Compound	Theory	Remark	Electron-phonon coupling constant λ	Transport electron-phonon coupling constant λ_tr (along a)	Transport electron-phonon coupling constant λ_tr (along b)	Transport electron-phonon coupling constant λ_tr (along c)	Logarithmic average phonon energy ω_log [meV]
B19 MoPt	RPBE	not checked against measurements	0.478	0.481	0.624	0.462	17.6